First-principles data

- (Sr, Ge)-codoped w-AlN with Sr on 8.33% and Ge on 8.33% of cation sites, no applied stress, one SQS realization with cell contents Al40Sr4Ge4N48: DFT-HSE06 stiffened longitudinal acoustic velocity along c 9.65 km/s
- pristine rhodium (111) substrate, C atom (bonded to 3 H and Si; C-Si 1.86 Å; one of 5 alike) of intact adsorbed SiMe3(NHSiMe3), adsorbed at a surface density of 1.01 × 10¹⁴ per cm²: r²SCAN+rVV10 (remark: at best metastable, as a reacted form is lower) length of the shortest carbon–hydrogen bond 1.09 Å, maximum C–H bond length 1.10 Å, Δz above the uppermost heavy atom of the adsorbate-free surface 3.8 Å
- wurtzite GaN with a Sc cation site fraction of 16.7% and every dopant column along c fully occupied, lowest unconstrained ferroelectric switching pathway identified for 48 f.u., Ga40Sc8N48 supercell, zero external stress: DFT-PBEsol (remark: not checked against measurements) polarization reversal barrier 94.3 meV per formula unit
- Br-covered Cu(100) at a coverage of 3.9 Br atoms/nm², starting from the clean surface, reaction Br(g) → Br(surface), A = 1.01 nm² per surface cell: r²SCAN+rVV10 (remark: this method missed its lab check) integral reaction energy at this coverage, averaged from zero coverage -3.57 eV
- 2-atom iridium cluster on the α-cristobalite SiO2(101) surface functionalized with 4.9 NH2 groups per nm², unreacted adsorbed state: HSE06+D3(BJ)//r²SCAN+rVV10 (remark: the same calculation in r2SCAN+rVV10 missed its lab check; may include a change of the surface itself; rests on an intact structure that is metastable against reacting with the surface; the surface is metastable, as it has a lower form) energy of the heaped or upright form less the flat-lying form 0.22 eV
- (Al, Nb) co-doped CaTiO3 perovskite (1 Al and 1 Nb on Ti sites per 8 f.u.), most stable of the configurations tested, unstressed P-1 structure: r²SCAN+rVV10 (remark: not checked against measurements) average Ca–ligand bond length 2.472 Å, shortest Ca–ligand distance 2.323 Å, effective coordination number (ECoN) of Ca 7.8, largest calcium shift from the ideal position 0.30 Å, average Ti–ligand bond length 1.952 Å, shortest Ti–ligand distance 1.934 Å
- gas-phase dissociation Si(CH2SiMe3)F3⁻ → SiF3⁻ + CH2SiMe3: ωB97M-V//ωB97X-D3(BJ) (remark: not checked against measurements; the ion is at best metastable; a dipole-bound anion wouldn't show in this basis) dissociation energy at 0 K 1.10 eV
- 4H-SiC, C-site Ni, 4H structure, nickel shifted off the quasicubic carbon site to an interstitial-like position next to the vacancy, 1×10²⁰ defects per cm³ in the +2 charge state, ignoring scattering by free carriers: HSE06 (partly with r²SCAN force constants) + T-matrix and Boltzmann transport (remark: the same calculation in r2SCAN missed its lab check on dopants that give free carriers; the defect's scattering is probably a little low; from a small supercell, whose images affect the defect strongly) mean defect scattering rate of 2 THz phonons 1.2 ns⁻¹, mean defect scattering rate of 3 THz phonons 40 ns⁻¹, mean defect scattering rate of 4 THz phonons 98 ns⁻¹, mean defect scattering rate of 6 THz phonons 210 ns⁻¹, mean defect scattering rate of 8 THz phonons 160 ns⁻¹, mean defect scattering rate of 12 THz phonons 160 ns⁻¹
- atomic Si adsorbed on Si-terminated CoSi2(111) precovered with 16.1 Si per nm², 1.49 nm² cell: optB88-vdW//rev-vdW-DF2 (remark: the same calculation in rev-vdW-DF2 missed its lab check on clean surfaces; the clean surface's cell may differ in width) weakening of adsorption relative to the clean surface (positive if weaker) 0.46 eV
- clean (110) surface of molybdenum, butyl(dimethylamino)dimethylsilane adsorbed, slab cell with a surface area of 1.12 nm²: RPBE//r²SCAN+rVV10 (remark: not checked against measurements; crowded by its periodic images) adsorption energy of the intact molecule, negative when bound 0.73 eV
- SiO/NiSi(111) with mixed Ni/Si termination: detailed balance with unit sticking on RPBE//rev-vdW-DF2 (remark: the same calculation in rev-vdW-DF2 missed its lab check on binding energies) base-10 logarithm of the desorption rate constant in s⁻¹ at 200 °C -10.3, base-10 logarithm of the desorption rate constant in s⁻¹ at 300 °C -5.5, base-10 logarithm of the desorption rate constant in s⁻¹ at 400 °C -2.2
- (Mg, Nb)-codoped w-GaN with Mg on 25% and Nb on 12.5% of cation sites, no applied stress, one SQS realization with cell contents Ga30Mg12Nb6N48: DFT-PBEsol (remark: not checked against measurements) ε⊥(0) relative to c at fixed strain 11.56, static dielectric constant parallel to c at constant strain, ε∥^S 13.76
- disilazane adsorbed on hydroxylated α-Al2O3(0001), with 15.3 bridging OH per nm², coverage 0.73 × 10¹⁴ cm⁻², molecular state: r²SCAN+rVV10 net charge of the adsorbed species by Bader partitioning 0.00 e, shift in the local vacuum level above the surface upon adsorption 0.41 eV
- otherwise H-covered Si(110), reaction PH3(g) → PH2* + H* (dissociative adsorption) at two top atoms that surface each other across a trough (bare Si and bare Si), 1.25 nm² cell: r²SCAN+rVV10 zero-point correction to E_ads before reaction 0.09 eV, ZPE contribution to the overall reaction energy, from the separated reactants to the product 0.06 eV
- hydroxylated monoclinic HfO2(-111) with 2.3 terminal and 2.3 bridging OH/nm², reaction O-H* + O-Hf(NMe2)3* → (O)2Hf(NMe2)2* + HNMe2 (later ligand exchange; following O-H* + Hf(NMe2)4 → O-Hf(NMe2)3* + HNMe2; the grafted Hf is bonded to two O of the surface), lateral cell area of 1.31 nm²: rev-vdW-DF2//r²SCAN+rVV10 (remark: r2SCAN+rVV10 missed its lab check on barriers) barrier height 1.24 eV, activation energy of the reverse reaction starting from the adsorbed products 0.72 eV, maximum uphill energy along the full pathway through desorption, from any state to any later one 1.58 eV
- rutile SnO2 [P42/mnm], Zn on Sn's site next to interstitial H, charge -1, atom: O with 1 H at 0.99 Å, 2 Sn at 2.10 to 2.14 Å and 1 Zn at 2.35 Å, 1.0 Å from the defect: HSE06 ΔSCF on r²SCAN geometries (remark: such values missed their lab check) O 1s XPS chemical shift relative to the defect-free host 1.19 eV
- hexagonal La2O3 [P-3m1], Pd on La's site: DD-RSH-CAM minimum Pd–O interatomic distance in charge state +3 1.89 Å, off-centre displacement of the Pd atom at charge +3 1.03 Å, minimum Pd–O interatomic distance in charge state +2 1.96 Å, off-centre displacement of the Pd atom at charge +2 0.83 Å, minimum Pd–O interatomic distance in charge state -1 2.00 Å, off-centre displacement of the Pd atom at charge -1 1.15 Å
- CH3C(CH2)CHC(CH2)CH2* dissociation to CH3C(CH)CHC(CH2)CH2* + H* at the (10-15) surface of ruthenium: r²SCAN+rVV10//rev-vdW-DF2 (remark: not checked against measurements) energy change of the surface reaction, each species adsorbed on its own 0.15 eV
- CuAu-I ordered InGaAs2 [P-4m2], O migration by the interstitial mechanism, an ordered alloy, path: the lowest for long-range travel within one plane, charge 0: DFT-HSE06 (remark: not checked against measurements) migration barrier 1.66 eV
- bcc-Mo(110)/RuAl(110) (CsCl structure) heterointerface, sequence from the lowest layer up, 11:6 near-coincidence of surface cells, strains within 0.6%, 9° rotation between one crystal's close-packed rows and the next's: RPBE (remark: the same calculation in r2SCAN missed its lab check; an idealized interface) W_adh, RuAl on Mo 3.90 J m-2
- the gas-phase ion-pair formation e⁻ + GeCl2(NH2)2 → GeCl2(NH2)⁺ + NH2⁻ + e⁻: r²SCAN-D4//ωB97X-D3(BJ) (remark: not checked against measurements) thermodynamic threshold (T = 0 K) 10.61 eV
- InGaZnO4 [P2/m], Ga-site Si adjacent to the Zn vacancy, Ga and Zn ordered in rows, charge 0, spin 1/2, about C1 symmetry, nucleus: O with 1 Ga at 1.89 Å and 1 Zn at 1.99 Å, with the most spin: DFT-HSE06 (remark: this charge is never the stable one) smallest-magnitude principal value of the ¹⁷O hyperfine tensor 79.3 MHz, oxygen-17 hyperfine interaction tensor eigenvalue with the middle absolute value 80.5 MHz, largest-magnitude principal value of the ¹⁷O hyperfine tensor -302 MHz, core spin-polarisation contribution to A_iso(¹⁷O) 109 MHz
- the gas-phase dissociative electron attachment e⁻ + CHFBrI → CHBrI + F⁻: B2GP-PLYP-D3(BJ)//ωB97X-D3(BJ) (remark: not checked against measurements) thermodynamic threshold (T = 0 K) 1.08 eV
- the gas-phase dissociative ionization e⁻ + TeOF3 → TeF3 + O⁺ + 2 e⁻: PBE0-D3(BJ)//ωB97X-D3(BJ) (remark: not checked against measurements) thermodynamic threshold (T = 0 K) 16.74 eV
- gaseous AsMe2(NHMe), name: dimethyl(methylamino)arsine: B2GP-PLYP-D3(BJ)//ωB97X-D3(BJ) (remark: not checked against measurements) vertical ionization potential 8.61 eV, IP_ad 7.49 eV
- rhombohedral MoS2, Mo-site Sn: DD-RSH-CAM minimum Sn–S interatomic distance in charge state 0 2.51 Å, off-centre displacement of the Sn atom at charge 0 0.00 Å, minimum Sn–S interatomic distance in charge state -1 2.50 Å, off-centre displacement of the Sn atom at charge -1 0.00 Å, minimum Sn–S interatomic distance in charge state -2 2.51 Å, off-centre displacement of the Sn atom at charge -2 0.02 Å
- fourth transition state in the aqueous oxidation of the In-P bond of In(OH)2(H2O)-PH2 (a cluster model of InP) by H2O2 with H3O⁺, 3 further explicit waters, etchant at 1 mol/L, its parts already together, multistep oxidation; at this point: In-P breaks: B3LYP-D4/C-PCM length of the In–P bond to the leaving group 3.274 Å, imaginary frequency magnitude 81 1/cm
- pristine (110) facet of W, ordered monolayer of the phosphonic acid C8H19O3P (R-PO(OH)2 → RPO3* + H2, R = octyl): BEEF-vdW on rev-vdW-DF2 geometries (remark: this kind of calculation missed its lab check) most favourable monolayer density in terms of energy per molecule (of 3.54, 4.04 and 4.72) 3.54 molecules/nm²
- gas-phase reaction Ga(CF3)Cl2 → Ga(CF3)Cl + Cl: a collision-limit estimate on r²SCAN-D4//PBE0-D3(BJ) (remark: not checked against measurements) log10 of the upper-bound first-order rate constant (s⁻¹) in the high-pressure limit at 200 °C -27.9, log10 of the upper-bound first-order rate constant (s⁻¹) in the high-pressure limit at 300 °C -20.1, log10 of the upper-bound first-order rate constant (s⁻¹) in the high-pressure limit at 400 °C -14.7
- hydroxylated m-ZrO2(-111) with 4.5 bridging OH/nm², reaction O-H* + MoCl5 → O-MoCl4* + HCl at a full inhibitor layer of trimethoxy(propyl)silane (bound by Si(nPr)(OMe)3 + H* → SiC5H13O2* + CH4O; 2.3 per nm²), cell footprint 1.33 nm², gas pressure set to 10 Pa: transition-state theory on HSE06-D3(BJ)//r²SCAN+rVV10 (remark: not checked against measurements; a higher saddle may lie on the way; a product has no bond to the surface, and might desorb; a surface atom is drawn up, over an unknown barrier; from a constrained structure, not a true saddle; other bonds change too; with estimated vibrations) log10 of net reaction events per site per second at 250 °C, disregarding competing reactions -23.5, log10 of net reaction events per site per second at 400 °C, disregarding competing reactions -18.3, log10 of net reaction events per site per second at 550 °C, disregarding competing reactions -15.0
- shorted metal-ferroelectric-metal structure of Pca2_1 Hf0.5Zr0.5O2(111) with Ru(0001) as top and bottom electrodes, 6 cation planes thick, ordered alloy, hcp Ru strained to fit the film, abrupt single-domain model, polarization counted from cubic fluorite, with Ta in place of all the outermost cations and 1/2 O added for each outermost cation at its top interface: TASK on r²SCAN+rVV10 geometries (remark: not checked against measurements; such voltages were far off in lab checks, mostly with the wrong sign) built-in potential Vbi (n-type Schottky barrier at the top electrode minus that at the bottom, at D = 0) -0.71 V
- polar orthorhombic (Pca21) ZrO2 with Er on 6.25% of the cation sites and compensating vacancies on 1.56% of the O sites, σ = 0, Zr30Er2O63 SQS (one configuration), homogeneous P reversal through Pbcm, O anions traversing the metal planes: r²SCAN+rVV10 (remark: 4f levels left out) saddle-point volume per cation site 33.41 Å³, calculated VBM–CBM gap (at the transition state) 3.55 eV